DFT results

With PBEsol ΔSCF on r²SCAN+rVV10 geometries, we obtain for a surface Ga atom (bonded to 3 N, and to O of the adsorbate; level with the adsorbate-free surface's top heavy atom) beside intact adsorbed EtOH on clean GaN(10-10) surface (adsorbate coverage of 1.01 per nm²) (remark: its lab check passed, but had no case like this; its calibration, in a metal, may not carry over; at best metastable, as a reacted form is lower) a core-level Ga 2p3/2 binding energy (from the vacuum level of the adsorbate-free surface, calibrated to one measured line) of 1121.76 eV.